According to RPBE//r2SCAN+rVV10, the reaction O-GaEt2* + H2O2 → O-GaEt(OOH)* + C2H6 (co-reactant's ligand exchange; following O-H* + GaEt3 → O-GaEt2* + C2H6; the grafted Ga is bonded to one O and one OH of the surface) on (101)-oriented alpha-cristobalite SiO2 with a silanol number of 4.9 OH/nm2 (all single silanols) (cell area 1.63 nm²) (remark: not checked against measurements; includes a rearrangement of the surface) has an adsorption energy before reaction (negative if bound) of -0.38 eV.

At the LC-ωPBE-D3(BJ)/SMD//B3LYP-D4 with no outer waters level, the solution equilibrium [Ga(H2O)6]^3+ + C10H8N2 <=> [Ga(C10H8N2)(H2O)4]^3+ + 2 H2O with water as the solvent (ligand, in any protonation state: 2,2′-bipyridine) (remark: the same calculation in ωB97M-V/SMD missed its lab check; the method's mean absolute error on like measurements is 10.4 log units) shows a log10 of the binding constant at 25 °C of 16.4.

According to B3LYP-D4/C-PCM, the fourth transition state in the aqueous cleavage of the Ge-O bond of GeF3-OSi(OH)3 (a cluster model of a silicate of Ge) by H3PO4 (3 further explicit waters, etchant at 1 mol/L, associative path; at this point: H transfer) has a Ge-O distance (bond to the leaving group) of 1.967 Å and a magnitude of the imaginary frequency of 442 cm-1.

At the HSE06-D3(BJ)//r2SCAN+rVV10 level, the reaction Al* + 3 F* + CH3SH(g) → Al vacancy + AlF2(SCH3)(g) + HF(g) at a top Al atom (originally bonded to 6 F) on six-coordinate site of α-AlF3(01-12) (1.92 nm² supercell) (remark: r2SCAN+rVV10 missed its lab check on which materials etch) shows an overall reaction energy per atom removed of 5.93 eV.

At the transition-state theory with Eckart tunneling on ωB97M-V//ωB97X-D3(BJ) level, the gas-phase reaction TaF5 + CH3CH2OH → Ta(CH3CH2O)F4 + HF (remark: this method missed its lab check on rates; overstated, as the saddle lies below the reactants) shows a log10 of the reaction probability per collision (100 °C, high-pressure limit) of -3.4, a log10 of the reaction probability per collision (200 °C, high-pressure limit) of -3.8, a log10 of the reaction probability per collision (300 °C, high-pressure limit) of -4.1 and a log10 of the reaction probability per collision (400 °C, high-pressure limit) of -4.2.

According to LAK ΔSCF on r2SCAN geometries, a Ga atom (neighbours O at 1.81, 1.85, 1.88 and 1.92 Å; nearest metal Ga at 2.99 Å; 1.99 Å from the defect) at an O vacancy (charge +2; the missing O was bonded to 3 Ga; nearest metals Ga at 2.0 Å, Ga at 2.2 Å, Ga at 2.6 Å, Ga at 3.1 Å and Ga at 3.4 Å) in amorphous Ga2O3 (remark: not checked against measurements; a learned potential made the glass; without the cell's charged background, about 0.2 eV higher per unit of positive charge) has a core-level Ga 2p binding-energy shift (relative to its element's mean in the defect-free film) of 0.59 eV.

According to LAK on r2SCAN geometries, a Zn atom (bonded to 4 O; 3.02 Å from the defect) at an O vacancy holding two H (charge 0; as two H on metals; the missing O was bonded to 2 Ga and 1 Zn; nearest metals Ga at 1.8 Å, Ga at 1.9 Å, Zn at 2.5 Å, Ga at 2.6 Å and Zn at 3.2 Å) in amorphous InGaZnO_x (In/Ga/Zn molar ratio 1/3/6) (remark: such values missed their lab check; a learned potential made the glass) has a quadrupole coupling C_Q of ⁶⁷Zn of -26.8 MHz.

At the HSE06 on r2SCAN geometries level, an In atom (bonded to 6 O; 2.91 Å from the defect) at interstitial H (charge -1; as a hydroxyl; nearest metals Ga at 2.3 Å, In at 2.7 Å, In at 2.8 Å, In at 2.9 Å and In at 3.1 Å) in non-crystalline In-Ga oxide of metal composition In:Ga = 3:1 (remark: such values missed their lab check, which had only other elements; a learned potential made the glass; metals trap two of the electrons, and in HSE06 such forms are almost never as stable as charge +1; includes a lasting rearrangement of the glass) shows a quadrupole coupling C_Q of ¹¹⁵In of 185 MHz.

At the HSE06 level, Nb on Hf's site next to Sn on Hf's site in monoclinic HfO2 (P21/c) (in its lowest form at each charge) (remark: not checked against measurements) shows a lowest principal value of the elastic dipole (positive if it expands the crystal) (charge +1, Fermi level at the valence band top) of -8.8 eV, a middle principal value of the elastic dipole (positive if it expands the crystal) (charge +1, Fermi level at the valence band top) of -5.3 eV and a highest principal value of the elastic dipole (positive if it expands the crystal) (charge +1, Fermi level at the valence band top) of 1.4 eV.

According to HSE06 ΔSCF on r2SCAN geometries, a Ga atom (neighbours O at 1.95, 1.95, 1.97 and 2.11 Å; H at 1.58 Å; nearest metal Zn at 2.87 Å; 1.58 Å from the defect) at an O vacancy holding two H (charge 0; as two H on metals; the missing O was bonded to 1 In, 1 Ga and 1 Zn; nearest metals Zn at 1.8 Å, Ga at 2.1 Å, In at 2.6 Å, Ga at 3.1 Å and Ga at 3.2 Å) in amorphous In-Ga-Zn oxide (In:Ga:Zn = 1:2:1) (remark: not checked against measurements; a learned potential made the glass) has a core-level Ga 2p binding-energy shift (relative to its element's mean in the defect-free film) of 0.04 eV.

According to r2SCAN+rVV10, the reaction SiH2(g) → SiH2* (addition to dangling bonds; the Si atom bridges the two sites) at the two atoms of one dimer (bare Si and bare Si) on otherwise H-covered 3C-SiC(001)-2×1 (1.52 nm² cell) (remark: a structure isn't fully relaxed; other bonds change too; the product isn't quite the equation's) has a zero-point correction to the reaction energy (from the separated reactants to the product) of 0.17 eV.

At the HSE06-D3(BJ)//r2SCAN+rVV10 level, the reaction Sn(SCH3)* + F* + CH3SH(g) → Sn(SCH3)2* + HF(g) at a top Sn atom (originally bonded to 6 F) on (001) facet of SnF4 (1.65 nm² supercell) (remark: not checked against measurements; a state may be metastable) shows a reaction energy of the ligand's uptake of 0.12 eV.

According to r2SCAN+rVV10 on rescaled PBEsol geometries, a large monolayer island on the (0001) surface of Ti (P63/mmc) (unreconstructed, Wulff shape at 0 K from the close-packed steps (A and B in turn) and the open step along [1-100]) (remark: this method missed its lab check; run without spin, though a magnetic state lies lower) has a ratio of the island's greatest width to its least of 1.15, a share of the island's perimeter (taken by the close-packed steps (A and B in turn)) of 100 % and a share of the island's perimeter (taken by the open step along [1-100]) of 0.0 %.

According to r2SCAN + Kubo-Greenwood on PBEsol geometries, randomly distributed substitutional Ag on Ir sites in cubic Ir (Fm-3m) (c = 5.8/100 per lattice site, no phonons, direction-averaged) has a residual resistivity of 19.6 μΩ cm and a residual resistivity per defect concentration of 3.4 μΩ cm per % of sites.

At the RPBE on r2SCAN geometries level, Rh migration by the vacancy mechanism in TaB2 (P6/mmm) (on Ta's site, paired with a vacancy of Ta) (remark: not checked against measurements; activation energies built on it missed their lab check) shows a migration barrier (within the (001) plane) of 4.45 eV, a upper bound on the migration barrier (in all three dimensions) of 7.33 eV and a top of the highest hop in which the guest moves (above the lowest guest-vacancy pair) of 1.35 eV.

According to PBEsol on r2SCAN geometries, solute Ta atoms in cubic RhAl (Pm-3m) (chemical potentials bounded by the elemental phases or spontaneous vacancy formation, competing compounds not considered) (remark: the same calculation in r2SCAN missed its lab check; this route is in doubt) has an equilibrium activation energy of diffusion by Rh vacancies, from its most stable site (Rh-rich) of 9.08 eV and an equilibrium activation energy of diffusion by Rh vacancies, from its most stable site (Al-rich) of 3.46 eV.